First-principles data

PET-OMat-S+D3(BJ) (machine-learned potential) run on ordered In₀.₅Ga₀.₅N (No. 115) finished: energy of mixing from InN and GaN in the F-43m structure = 45.66 meV/atom